DFT results

At the r2SCAN+rVV10 level, Sc4Al3 (#191) shows a density of electronic states g(E) within roughly 0.2 eV on either side of the Fermi level of 1.070 states/eV per atom.